Crystal	Space group	Case	Method	Remark	Result
SiH3Cl on Si-terminated tetragonal MoSi2(112) with 16.9 preadsorbed Si atoms/nm²	-	simulation cell of 1.24 nm² in the surface plane	RPBE//rev-vdW-DF2	the same calculation in rev-vdW-DF2 missed its lab check on clean surfaces; the surface itself rearranges; the layer rearranges into a lower form than its reference; the layer has a lower arrangement that the search missed	adsorption energy (negative if bound) 0.20 eV; change in adsorption energy from the clean surface (positive if weaker) 0.06 eV
decomposition of surface-bound CHCHCHC to surface-bound CCHCHC and hydrogen adatom on Ir(111)	-	-	harmonic transition-state theory on optB88-vdW//rev-vdW-DF2	the same calculation in rev-vdW-DF2 missed its lab check on barriers	log10 of the forward rate constant in s⁻¹ (200 °C) 9.9; log10 of the forward rate constant in s⁻¹ (300 °C) 10.5; log10 of the forward rate constant in s⁻¹ (400 °C) 11.0; log10 of the backward rate constant in s⁻¹ (300 °C, per site at unit coverages) 7.4
lanthanum-doped ZrO2 in the polar Pca2_1 phase, La on 12.5% of cation sites with compensating V_O on 3.12% of O sites	-	(001)-oriented film at 0% biaxial strain, single Zr28La4O62 special quasirandom structure	r2SCAN+rVV10	the polar phase is strongly distorted	mean Born effective charge of La 4.25 e; mean Born effective charge of Zr 5.34 e; mean Born effective charge of O -2.69 e
hcp elemental ruthenium	P6_3/mmc, hexagonal	tin–vacancy pair moving on the ruthenium sublattice, path: the lowest for long-range travel	DFT (PBEsol)	a rival form or path lies close; this method missed its lab check	migration barrier at a hydrostatic volume change of -1.5% 2.768 eV; migration barrier at a hydrostatic volume change of +1.5% 2.595 eV; migration barrier at -2% biaxial strain in the (001) plane 2.788 eV; migration barrier at +2% biaxial strain in the (001) plane 2.529 eV; migration barrier at -1% strain under uniaxial stress along [100] in the most favourable orientation 2.621 eV; migration barrier at +1% strain under uniaxial stress along [100] in the most favourable orientation 2.611 eV
amorphous InGaZnO4 (cooled at 270 K/ps)	-	In atom (bonded to 6 O at 2.09 to 2.35 Å), defect-free, quenched sample 6	HSE06 on r2SCAN geometries	such values missed their lab check, which had only other elements; a learned potential made the glass	quadrupole coupling C_Q of ¹¹⁵In 223 MHz
HfO2	P21/c	baddeleyite structure, axes a < b < c, β = 100°, in tension along [010], other stresses relaxed	DFT (r2SCAN)	-	transverse strain (along [100], at 10.9% tensile strain) -4.2 %; transverse strain (along [100], at 11.2% tensile strain) -4.2 %; transverse strain (along [100], at 11.6% tensile strain) -4.2 %
Hf-alloyed SrTiO3 perovskite with 1 Hf on the Ti sublattice per 4 formula units	-	(111)-oriented film under 0% biaxial strain, space group P1, pseudocubic axes with a ≤ b ≤ c	DFT-LDA	the same calculation in PBEsol on the r2SCAN+rVV10 structure missed its lab check; for one orientation of the dopants	optical permittivity along a 5.69; optical permittivity along b 5.68; optical permittivity along c 5.57
gas-phase reaction Ru(CO)4(PH3) → Ru(CO)4 + PH3	-	-	ωB97M-V//PBE0-D3(BJ)	this method missed its lab check	bond dissociation enthalpy at 298 K 120.9 kJ/mol; Gibbs energy of reaction at 298 K and 1 bar 77 kJ/mol; Gibbs energy of reaction at 500 K and 1 bar 46 kJ/mol; Gibbs energy of reaction at 700 K and 1 bar 16 kJ/mol
β-carborundum	-	germanium-on-carbon substitution, q = +2, 2S = 2, no scattering by free electrons or holes	HSE06 (partly with r2SCAN force constants) + T-matrix and Boltzmann transport	the same calculation in r2SCAN missed its lab check on dopants that give free carriers; the defect's scattering is probably a little low; leaves out scattering by the defect's spin or reorientation; may not be converged in the phonon mesh; rough, as its electronic state depends on the k-points	lattice thermal conductivity at 300 K (1e17 defects/cm³) 536 W/(m K); lattice thermal conductivity at 300 K (1e18 defects/cm³) 500 W/(m K); lattice thermal conductivity at 300 K (1e19 defects/cm³) 376 W/(m K); lattice thermal conductivity at 300 K (1e20 defects/cm³) 192 W/(m K)
Re substituting for Ta in amorphous Ru50Ta50	-	mean value over the sites sampled	RPBE on r2SCAN geometries	not checked against measurements; a learned potential made the glass; only 2 sites gave a value; sites were chosen for an easy hop of the host's atom	barrier to hop into a neighbouring Ta vacancy 1.58 eV
gas-phase ion-pair formation e⁻ + AlMe2(GeH3) → AlMe(GeH3)⁺ + CH3⁻ + e⁻	-	-	CCSD(T)//ωB97X-D3(BJ)	not checked against measurements	thermochemical threshold energy at 0 K 9.65 eV
Pt_Se point defect in suspended monolayer 1T-PtSe2	-	-	rev-vdW-DF2	depends on the cell's size; not checked against measurements	formation energy when neutral (from fcc Pt and solid Se) 1.82 eV; formation energy when neutral (Pt-rich) 1.38 eV; formation energy when neutral (Se-rich) 2.70 eV
clean TiN(100)	-	reaction [C4H9S]* + MoCl5 → Cl* + [C4H9S]MoCl4 at a full inhibitor layer of butanethiol (bound by BuSH → C4H9S* + ½ H2; 5.6 per nm²), less one molecule per cell,, 1.78 nm² supercell, gas pressure 10 Pa	transition-state theory on optB88-vdW//r2SCAN+rVV10	not checked against measurements; from a constrained structure, not a true saddle; other bonds change too; the adsorbed precursor is ionized, so this holds only at about one per cell; the reference layer relaxed to a lower form; the top may be a constrained point on the way into the layer; with estimated vibrations	log10 of the net rate per site in s⁻¹, ignoring competing reactions (250 °C) 1.3; log10 of the net rate per site in s⁻¹, ignoring competing reactions (400 °C) 0.8; log10 of the net rate per site in s⁻¹, ignoring competing reactions (550 °C) 0.5
aqueous SiF3-CH(SiH3)2 + HF reaction (Si-C cleavage, SiC or SiCO cluster model)	-	3 additional explicit water molecules, 1 M etchant, associative mechanism	r2SCAN-D4/SMD//B3LYP-D4	this method missed its lab check	Gibbs energy of the reactant complex relative to the separated reactants (25 °C) 27.0 kJ/mol; Gibbs energy of the first transition state relative to the separated reactants (Si-F forms and H transfer, 25 °C) 28.3 kJ/mol; Gibbs energy of the intermediate relative to the separated reactants (adduct, 25 °C) 5.6 kJ/mol; Gibbs energy of the second transition state relative to the separated reactants (Si-O forms, Si-C breaks and 2 H transfers, 25 °C) 135.8 kJ/mol; Gibbs energy of the product complex relative to the separated reactants (25 °C) -70.1 kJ/mol
O vacancy near the amorphous HfO2/amorphous In3GaZn2O8 interface	-	d = 6.4 Å from interface 1 into a-In3GaZn2O8, first shell 1 Ga / 2 In / 1 Zn, E_F = E_V (a-In3GaZn2O8), μ ref. O2 molecule	HISS	one site in one model; not converged with the cell's size; not checked against measurements	formation energy (charge +1) 1.41 eV
(2×1)-reconstructed Si(100) surface with one Si–OH and one Si–H per dimer, all Si–OH on the same side of the row	-	surface O atom (bonded to Si, and to Hf of the adsorbate; level with the adsorbate-free surface's top heavy atom) beside the adsorbed product of the step O-H* + Hf(NEtMe)4 → O-Hf(NEtMe)3* + HNEtMe, surface coverage 0.85 nm⁻²	r2SCAN+rVV10	the product may have lower forms	bond length O-Si 1.64 Å; bond length O-Hf (to the adsorbate) 1.96 Å
Al(Me-amd) adsorbed on Al-terminated RuAl(100)	-	Me-amd: N,N'-dimethylacetamidinate	RPBE//rev-vdW-DF2	the same calculation in rev-vdW-DF2 missed its lab check	formation energy (against Al(s), CH4(g), NH3(g) and H2(g)) 5.15 eV
α-cristobalite SiO2(101) with 4.9 single silanols per nm²	-	etch step (*O)2SiF2 + HF(g) + HF(g) → (*O)SiF3 + *OH + HF(g) (HF breaking the Si-O back bond, with a second HF as the proton's relay; once the site has reacted with 1 HF), 1.63 nm² cell	ωB97M-V//r2SCAN+rVV10	not checked against measurements	co-adsorption energy of both molecules before reaction (negative if bound) -1.23 eV; reaction energy (from the separated reactants to the separated products) -0.33 eV; reaction energy (from the separated reactants to the separated products, at the best site found) -0.43 eV; reaction energy (from the separated reactants to the adsorbed products, before desorption) -0.81 eV; desorption energy of the gaseous product 0.47 eV
m-HfO2 (space group P21/c) with substitutional Al at 12.5% and Ce at 6.25% of cation sites plus charge-compensating vacancies at 3.12% of O sites	-	unstressed, disorder represented by a single Hf26Al4Ce2O62 quasirandom cell	r2SCAN+rVV10	-	mean Born effective charge of Al 3.33 e; mean Born effective charge of Hf 5.10 e; mean Born effective charge of Ce 5.21 e; mean Born effective charge of O -2.52 e
CH2NH2(ads) → CH2NH(ads) + H(ads) on Al3Sc(111) with mixed Al/Sc termination	-	-	optB88-vdW//rev-vdW-DF2	the same calculation in rev-vdW-DF2 missed its lab check	activation barrier from the adsorbed reactant 1.07 eV
single gas-phase pair of neutral Ga and Os atoms	-	lowest-energy state found, zero impact parameter, as a function of c.m. collision energy	scalar-relativistic MP2	not checked against measurements; lacks spin-orbit coupling, which matters here; less sure, as one determinant describes the pair poorly	distance of closest approach (at 1 eV) 1.849 Å; distance of closest approach (at 30 eV) 1.380 Å
amorphous MoO3 with 4.1 × 10¹⁴ OH/cm² (model of Mo native oxide)	-	HfCl4 adsorbed on a full inhibitor layer of acetic acid (bound by AcOH + OH* → C2H3O2* + H2O; 4.1 per nm²), less one molecule per cell,, lateral cell area: 1.46 nm²	rev-vdW-DF2//r2SCAN+rVV10	not checked against measurements; a better pose may have been missed; a structure isn't fully relaxed; one patch of a glass that a learned potential made; the reference layer relaxed to a lower form	molecular adsorption energy (negative if bound) -0.85 eV
(001)-oriented polar orthorhombic ZrO2 (space group Pca2_1) between short-circuited boron-terminated ZrB2(0001) electrodes	-	8 cation planes thick, AlB2-type ZrB2 strained to fit the film, abrupt single-domain model, polarization counted from cubic fluorite, at the interface that the polarization points toward	r2SCAN+rVV10	not checked against measurements; the film reconstructed here	areal density of contacts from the film's Zr to the electrode's Zr 3.8 per nm²; shortest length of contacts from the film's Zr to the electrode's Zr 3.67 Å; mean length of contacts from the film's Zr to the electrode's Zr 3.83 Å
the gas-phase protolysis Pt(MeCp)(CH3)3 + CH3CH(CH3)OH → Pt(CH3CH(CH3)O)(MeCp)(CH3)2 + CH4	-	-	transition-state theory with Eckart tunneling on ωB97M-V//ωB97X-D3(BJ)	this method missed its lab check on rates	log10 of the rate constant in cm³ molecule⁻¹ s⁻¹ (100 °C, high-pressure limit) -41.4; log10 of the rate constant in cm³ molecule⁻¹ s⁻¹ (200 °C, high-pressure limit) -36.2; log10 of the rate constant in cm³ molecule⁻¹ s⁻¹ (300 °C, high-pressure limit) -32.7; log10 of the rate constant in cm³ molecule⁻¹ s⁻¹ (400 °C, high-pressure limit) -30.3
β-trisilicon tetranitride	-	platinum interstitial, dopant-favourable growth limit, μ_Pt − μ_Pt(elemental) = -0.35 eV	r2SCAN with HSE06 band edges	a lower state may be missing; not checked against measurements	formation energy with Fermi level at valence band top (charge +2) 1.87 eV; formation energy with Fermi level at valence band top (charge +1) 2.97 eV; formation energy with Fermi level at valence band top (charge 0) 4.86 eV; formation energy with Fermi level at valence band top (charge -1) 8.91 eV; formation energy with Fermi level at valence band top (charge -2) 12.88 eV; formation energy with Fermi level in mid gap 4.86 eV
MoO(CH3)Cl3 adsorbed on Mo(111)	-	-	rev-vdW-DF2	some starts fell apart, so it may be short-lived	shortest bond from adsorbate Mo to surface Mo 2.81 Å; shortest bond from adsorbate Cl to surface Mo 2.46 Å; shortest bond from adsorbate O to surface Mo 1.83 Å; Mo-C bond length within the adsorbate 2.21 Å; C-H bond length within the adsorbate 1.10 Å; longest Mo-Cl bond length within the adsorbate 2.63 Å
Nb	Im-3m	-	PBEsol + non-self-consistent spin-orbit coupling on rescaled r2SCAN geometries	-	bulk density of states at the Fermi level 1.45 states/(eV atom)
zinc-blende InP	F-43m	interstitial Mn, with the pure elements as reservoirs	rev-vdW-DF2 with HSE06 band edges	a lower state may be missing; not checked against measurements	formation energy with Fermi level in mid gap 1.24 eV; most stable charge with Fermi level in mid gap 2 e
SiFN(CH3)2* decomposition to N(CH3)2* + SiF* on an Ni-terminated δ-Ni2Si(100) slab with axes labelled so that b < a < c	-	-	RPBE//rev-vdW-DF2	-	activation barrier from the adsorbed reactant 1.26 eV
surface reaction cyclo[C(CH2CH3)(SiH2)CHCHCHCH](ads) → cyclo[C(CH2CH3)(SiH)CHCHCHCH](ads) + H(ads) on IrSi(011) (Si termination, b < a < c setting)	-	-	rev-vdW-DF2	the saddle has no imaginary mode on a rigid slab	Si-H distance in the transition state (breaking bond) 2.21 Å; net Bader charge on the adsorbate in the transition state -0.43 e; zero-point correction to the forward barrier -0.03 eV
gaseous RuF(CO)	-	name: carbonylfluororuthenium	binary-encounter-Bethe (BEB) theory on Hartree-Fock orbitals with an ωB97M-V threshold	not checked against measurements; its ionization threshold is unsure; Hartree-Fock's electronic state may differ from DFT's	total electron-impact ionization cross section at 10 eV 0.0700 Å²; total electron-impact ionization cross section at 12 eV 0.367 Å²; total electron-impact ionization cross section at 15 eV 0.974 Å²; total electron-impact ionization cross section at 20 eV 2.47 Å²; total electron-impact ionization cross section at 30 eV 5.04 Å²; total electron-impact ionization cross section at 50 eV 7.44 Å²
C4H5O5 monoanion in an aqueous medium	-	singlet, closed by a hydrogen bond from an acidic OH to another of its oxygens, protonated at alcohol O and carboxyl O; ligand, in any protonation state: L-malate	B3LYP-D4/C-PCM with no outer waters	-	highest harmonic wavenumber 3605 cm-1